Ta(110)-supported In3 cluster, lowest-energy isomer identified, without surface reaction by RPBE (remark: the same calculation in r2SCAN+rVV10 missed its lab check) => island binding energy per atom with respect to well-separated adatoms (> 0 if bound) 0.12 eV, energy cost of splitting off one atom as an isolated adatom 0.24 eV, cohesive energy per atom of the adsorbed cluster, including its bonding to the surface, vs. free atoms (positive = bound) 2.53 eV
gaseous Ta(NtBu)(NMe2)2, name: (tert-butylimido)bis(dimethylamido)tantalum by ωB97M-V without VV10//ωB97X-D3(BJ) => permanent dipole moment (PDM) 2.26 D
cubic CoSi₂ (cobalt disilicide) (Fm-3m, no. 225), fluorite-type structure, in uniaxial strain normal to (110), lateral lattice held by DFT-PBEsol (remark: past the first instability in r2SCAN) => true tensile stress at 15% strain 29.2 GPa, true tensile stress at 18% strain 31.1 GPa, true tensile stress at 21% strain 32.0 GPa, true tensile stress at 24% strain 32.5 GPa, true tensile stress at 27% strain 32.4 GPa, true tensile stress at 30% strain 31.9 GPa
anatase TiO₂ co-doped with 1 Be and 2 Ta on Ti sites per 8 formula units, most stable configuration found, fully relaxed cell, P1 symmetry, ideal anatase axes with a ≤ b by PBEsol on r2SCAN+rVV10 geometries (remark: not checked against measurements) => ⟨Z*aa⟩ of Ta 6.26 e, ⟨Z*bb⟩ of Ta 6.79 e, Born effective charge along c averaged over all Ta ions 6.79 e, ⟨Z*aa⟩ of Ti 6.39 e, ⟨Z*bb⟩ of Ti 6.55 e, Born effective charge along c averaged over all Ti ions 5.27 e
gaseous PtH(SiH3)Cl2(CO) by ωB97X-D3(BJ) (remark: a species has a lower, rearranged form) => electric dipole magnitude 5.43 D
the reaction Ru(EtCp)2(g) + 4 HCHO(g) → Ru(s) + 7 C2H2(g) + 4 CO(g) + 6 H2(g) by ωB97M-V with measured sublimation enthalpies (remark: this method missed its lab check) => reaction enthalpy at 298 K 15.99 eV
tetragonal P42/nmc HfO₂ with La and Nb substituting 3.12% and 3.12% of the cations, respectively, σ = 0, single SQS configuration, Hf₃₀LaNbO₆₄ by HSE06 on r2SCAN+rVV10 geometries (remark: not checked against measurements; the tetragonal cell is distorted, and is tetragonal only on average) => calculated band gap Eg (counting any defect levels) 4.7 eV
β-Si₃N₄(0001) with surface densities of 6.0 nm⁻² for NH₂ and 6.0 nm⁻² for NH, band of the N-H stretch of hydrogen-bonded NH bonded to two Si (the higher in wavenumber of 2 such; one mode per cell) at the reacting site after the step N-H* + SiH2I2 → N-SiH2I* + HI, computational cell 1.5 nm² in area by r2SCAN+rVV10 (remark: such values missed their lab check in r2SCAN+rVV10; the product may have lower forms; rough for a hydrogen-bonded group) => anharmonic wavenumber ν̃_anh (Morse approximation) 3128 cm-1
fluorinated α-Al₂O₃(0001), θ(F) = 15.3 nm⁻², ligand transfer F* + SiCl3(CH3) → Cl* + SiFCl2(CH3), which hands Cl to a top Al atom (originally bonded to 3 O and 3 F), periodic surface cell, 1.37 nm² in area by rev-vdW-DF2//r2SCAN+rVV10 (remark: r2SCAN+rVV10 missed its lab check on barriers; a higher saddle may lie on the way; a surface atom is also pulled from its site) => barrier height measured from the adsorbed state 2.74 eV, transition-state energy vs. reactants at infinite separation 2.46 eV, reverse activation energy from the adsorbed products 0.93 eV, highest overall barrier between any state and a later state, with the desorption step counted 2.74 eV
the gas-phase dissociative ionization e⁻ + TiCl4(NMe3) → TiCl3(NMe3)⁺ + Cl + 2 e⁻ by B2GP-PLYP-D3(BJ)//ωB97X-D3(BJ) (remark: not checked against measurements) => thermodynamic threshold (T = 0 K) 9.96 eV
reaction 3 Al(C2H5)3(g) + RhF6(g) → RhAl(s) + 2 AlF3(g) + 9 C2H4(g) + 9/2 H2(g) by optB88-vdW//rev-vdW-DF2 (remark: this method missed its lab check, putting depositions too far uphill) => reaction energy (electronic) -8.98 eV, ΔrG at 200 °C, pi = 1 bar for every gas -17.45 eV, ΔrG at 300 °C, pi = 1 bar for every gas -18.94 eV, ΔrG at 400 °C, pi = 1 bar for every gas -20.42 eV
a-In–Ga–Zn–O with cation ratio In:Ga:Zn = 1:1:4, hydroxyl's O at an O vacancy holding two H (charge +2) by HSE06 ΔSCF on r2SCAN geometries (remark: a learned potential made the glass; without the cell's charged background, about 0.2 eV higher per unit of positive charge) => mean O 1s binding energy of 4 sites minus that of all O atoms in the defect-free film 1.46 eV, O 1s core-level shift (CLS) from the mean O 1s BE of the defect-free film, minimum across 4 sites 0.86 eV, shift in O 1s core-electron binding energy (ΔCEBE) from the O average of the film without defects, maximum of 4 sites 1.79 eV
diamond cubic silicon (Fd-3m, no. 227), interstitial Ir atom (Irᵢ), most stable geometry for each charge state by DFT-HSE06 => isotropic elastic dipole in charge state -1 with the Fermi level at the VBM (positive for lattice expansion) 5.0 eV
gas-phase dissociation GeH3(iBu) → GeH3 + iBu by r2SCAN-D4//ωB97X-D3(BJ) (remark: not checked against measurements) => bond cleavage energy at 0 K 2.92 eV
glassy InGaZnO₄, O atom (bonded to 2 In and 1 Ga; 2.87 Å from the defect) at an O vacancy holding one H (charge -1; as H on metal; the missing O was bonded to 1 In and 3 Ga; nearest metals Ga at 2.0 Å, Ga at 2.2 Å, Ga at 2.5 Å, In at 2.5 Å and In at 2.9 Å) by DFT-r2SCAN (remark: such values missed their lab check; a learned potential made the glass; metals trap two of the electrons, and in HSE06 such forms are almost never as stable as charge +1) => ¹⁷O quadrupolar coupling constant C_Q 5.61 MHz, EFG asymmetry parameter η 0.61
SiO₂ on the Si₃N₄ substrate, O atom (bonded to 2 Si at 1.59 to 1.61 Å with an angle of 134°; 4.1 Å from the defect's centre; 0.7 Å into the amorphous SiO2 from the interface) at an O vacancy (charge 0; 2.7 Å into the amorphous SiO2 from the interface) in a stack by HSE06 ΔSCF (remark: atoms' shifts narrowly missed their lab check; one small model of the interface) => O 1s CLS vs. mean BE inside defect-free a-SiO₂ -0.40 eV
InGaZnO4 (R3m) with Si on 25% of the Ga sites (3.1×10²¹ cm⁻³), crystal with Ga and Zn in separate layers, periodic array of neutral dopants, at the undoped r2SCAN lattice, no spin-orbit coupling by LAK on r2SCAN geometries (remark: not checked against measurements) => ratio of free-electron concentration to dopant concentration 1
methylated amorphous SiO₂ with 2.8 Si-CH₃/nm² and 1.4 OH/nm² (model of SiOCH), reaction O-H* + AsH3 → O-AsH2* + H2, supercell area 1.45 nm², p_gas = 10 Pa by transition-state theory on HSE06-D3(BJ)//r2SCAN+rVV10 (remark: not checked against measurements; one patch of a glass that a learned potential made; the slab may have a lower form) => log10 of the desorption rate constant of the gaseous product in s⁻¹ at 250 °C 12.3
free-electron attachment to vapor-phase GaBr₃(CO) releasing one bromine atom and leaving GaBr₂(CO)⁻ as a loosely bound adduct of its fragments by ωB97M-V//ωB97X-D3(BJ) (remark: not checked against measurements) => thermodynamic threshold (T = 0 K) 0.37 eV
T-phase (P42/nmc) HfO₂ (110) film with 6 layers of metal ions and vacuum on both sides, Miller indices referred to a 3.6 × 3.6 × 5.2 Å cell, 2 HCl adsorbed per 26 Å² surface cell on each side by HSE06 on r2SCAN+rVV10 geometries (remark: not checked against measurements) => bulk energy of the parent phase with respect to monoclinic P21/c bulk 154.7 meV per cation
gas-phase reaction Zn(C2H5)Cl → ZnHCl + C2H4 by CCSD(T)//PBE0-D3(BJ) (remark: the same calculation in ωB97M-V missed its lab check on main-group barriers) => activation enthalpy at 298 K (one step) 216.0 kJ/mol
reaction Ti(NH3)(Cp)* → Ti(NH3)* + (Cp)* on N/Ti-terminated TiN(100) by RPBE//rev-vdW-DF2 (remark: this method puts whole depositions too far uphill) => surface reaction energy ΔE, each adsorbate in its own cell 1.75 eV
(Mg, W) co-doped monoclinic ZrO₂ (P21/c) with 3.12% Mg and 3.12% W on the cation sites, σ = 0, single SQS configuration, Zr₃₀MgWO₆₄ by DFT-r2SCAN (remark: not checked against measurements) => shortest pseudocubic lattice parameter 5.144 Å, intermediate edge length of the pseudocubic cell 5.210 Å, largest pseudocubic lattice parameter 5.325 Å
one Co atom on free-standing pristine monolayer 1H-WSe2 by r2SCAN+rVV10 (remark: this method missed its lab check) => binding energy at the most stable site, relative to the free atom (positive = bound) 1.71 eV, saddle-point energy for permeation relative to the free atom -0.76 eV, energy at the most stable site relative to bulk Co 3.18 eV, saddle-point energy for Co permeation through the sheet, relative to bulk Co 4.14 eV